{"formula": "CaRu2S2O4", "sg": "C2", "xc": "LDA", "remark": "doubtful: it includes the strain energy of another functional's geometry", "mixing enthalpy with respect to P-31m CaRu2O6 and P-31m CaRu2S6 [meV/atom]": 105.0}